Pd3Ge in I4/mcm, no. 140 | DFT (r2SCAN) | Bader volume averaged over Pd sites: 15.5 Å3 | Bader volume averaged over Ge sites: 12.9 Å3
Cs2LaF6 in P-62m, no. 189 | DFT (r2SCAN) | cell volume per atom: 19.9 Å³/atom
K3Y(BO3)2 in P-3m1, no. 164 | DFT (r2SCAN) | mh* (ab plane): 1.4 m_e
YNi2Al3 in P6/mmm | DFT (r2SCAN) | average Y Bader charge: 1.66 e | average Ni Bader charge: -2.33 e | average Al Bader charge: 1.00 e
Sc2Ag8Zn in C2/m, no. 12 | DFT (r2SCAN) | Im ε_inter at ħω = 3 eV: 13 | Im ε_inter at ħω = 5 eV: 4.2
Mg3PtAl3Si2 in P-62m, no. 189 | DFT (r2SCAN) | DOS(EF) (with SOC): 0.19 per eV per atom | cohesive energy Ec including the spin-orbit interaction: 3.81 eV/atom
Nb2Te2Se in C2/m, no. 12 | DFT (r2SCAN) | stiffness coefficient c11: 67.8 GPa | stiffness coefficient c12: 40.6 GPa | stiffness coefficient c13: 26.3 GPa | stiffness coefficient c22: 143 GPa | stiffness coefficient c23: 45.3 GPa | stiffness coefficient c33: 125 GPa
V4C3 in R-3m, no. 166 | DFT (r2SCAN) | ωp: 2.73 eV | RMS Fermi velocity: 2.18 ×10⁵ m/s | ρλ: 15.4 ×10⁻¹⁶ Ω m² | smallest principal plasma frequency: 2.04 eV | maximum Drude plasma frequency: 3.02 eV | ρ × λ (best axis): 13.1 ×10⁻¹⁶ Ω m²
Ag5BiSe6 in C2/m, no. 12 | DFT (r2SCAN) | Ag–Se nearest-neighbor distance: 2.61 Å | Bi–Se nearest-neighbor distance: 2.90 Å
K2Mg2AsP in P4mm | r2SCAN+rVV10 shifted to the HSE06 gap | refractive index in the long-wavelength limit: 2.46 | electronic contribution to the dielectric constant: 6.06 | n at 589 nm: 2.73 | long-wavelength refractive-index anisotropy: 0.036 | birefringence at 589 nm: 0.072 | threshold energy for direct absorption of 1 per micrometer: 2.36 eV
Ba2RhAu3In4 in P-4m2, no. 115 | DFT (r2SCAN) | Au–In nearest-neighbor distance: 2.72 Å | Rh–In nearest-neighbor distance: 2.72 Å | Ba–Rh nearest-neighbor distance: 3.60 Å
MnFeIrAl in F-43m, no. 216 | DFT (r2SCAN) | Im ε_inter at ħω = 3 eV: 20 | Im ε_inter at ħω = 5 eV: 7.7
Ca3IrZn2 in Pnma, no. 62 | DFT (r2SCAN) | Ir–Zn nearest-neighbor distance: 2.51 Å | Ca–Ir nearest-neighbor distance: 2.95 Å
BaPdSn2Si in I4mm, no. 107 | DFT (r2SCAN) | real part of the dielectric function at 633 nm: 5.7 | imaginary part of the dielectric function at 633 nm: 20
Li4MgMnO6 in C2, no. 5 | r2SCAN+U | total magnetic moment per atom: 0.08 μB/atom
YMo2Si2C in P4/mmm, no. 123 | DFT (r2SCAN) | E_form: -0.47 eV/atom
HfTi2Mo in Immm, no. 71 | DFT (r2SCAN) | bulk modulus K: 131 GPa
CsNaCd3O4 in Cm, no. 8 | DFT (r2SCAN) | mh* along b: 1.3 m_e | hole effective mass mh* at 16° from [100]: 6.8 m_e | mh* (16° from c*): 16 m_e
Ca5Si4 in C2/m, no. 12 | DFT (r2SCAN) | G-modulus: 34.6 GPa | Young's modulus E: 83.8 GPa | Poisson's ratio: 0.21 | density: 2.31 g cm⁻³ | bulk modulus of elasticity: 46.7 GPa | universal anisotropy index A^U: 0.90
Y3ScAl8 in P3m1, no. 156 | DFT (r2SCAN) | cell volume per atom: 19.7 Å³/atom
MgAsSe3 in R-3 | r2SCAN+rVV10 | conduction-band effective mass parallel to the ab plane: 0.42 m_e
Dy3CoAlS7 in P63, no. 173 | DFT (r2SCAN) | mh* (ab plane): 11 m_e | m*h,∥c: 2.3 m_e
Mo6PtGa in Pm-3, no. 200 | DFT (r2SCAN) | cell volume per atom: 15.3 Å³/atom
Ni3Pt2Ga2 in C2/m | DFT (r2SCAN) | stiffness coefficient c46: 0.5 GPa
CaBiCrO5 in P21/c, no. 14 | r2SCAN+U | effective density of states for holes at T = 300 K: 3.4e+20 cm^-3 | energy separation to the next valence band of the same spin: 0.00 eV | magnitude of the VBM offset between spin channels: 1.80 eV
Cs2HgZn2Se4 in C2/m, no. 12 | r2SCAN+rVV10 | cell volume per atom: 29.0 Å³/atom
BaMnGe2Cl8 in P-1, no. 2 | r2SCAN+U+rVV10 | hole eff. mass (in-plane): 8.4 m_e | hole DOS effective mass: 5.5 m_e | effective density of states for holes at T = 300 K: 3.2e+20 cm^-3 | energy separation to the next valence band of the same spin: 0.11 eV | magnitude of the VBM offset between spin channels: 0.19 eV
Ca2LaCBi in P4/mmm, no. 123 | r2SCAN+rVV10 | Im ε_inter at ħω = 3 eV: 13 | Im ε_inter at ħω = 5 eV: 6.3
K2TaH7 in C2/c, no. 15 | r2SCAN + SOC | valence-band spin-splitting energy: 0.00 meV | spin-splitting parameter α of the valence band: 0.00 eV Å | spin-orbit-induced spin splitting in the conduction band: 0.00 meV | spin-splitting parameter α of the conduction band: 0.00 eV Å
Fr5RbF6 in C2/m, no. 12 | DFT (r2SCAN) | E_form: -2.77 eV/atom
BaCuMgTe3 in Cmcm, no. 63 | r2SCAN+rVV10 | optical reflectivity R at 450 nm: 25 % | optical reflectivity R at 550 nm: 19 % | optical reflectivity R at 633 nm: 13 % | optical reflectivity R at 650 nm: 12 %
AcH2I in P-3m1, no. 164 | r2SCAN+rVV10 | principal EFG component Vzz at the Ac site: 9.92 ×10²¹ V/m² | (Vxx − Vyy)/Vzz at the Ac site: 0.00 | principal EFG component Vzz at the I site: 5.41 ×10²¹ V/m² | (Vxx − Vyy)/Vzz at the I site: 0.00 | I NQCC (absolute value): 89.9 MHz | I NQR frequency ν_NQR (highest line): 27.0 MHz